Calculated properties

Compound	Symmetry	Functional	DFT-PBE0 energy gap E_g [eV]
witherite (BaCO3)	Pnma	PBE0	7.05
ZrMgAc2O6	P2_1/m	PBE0	6.16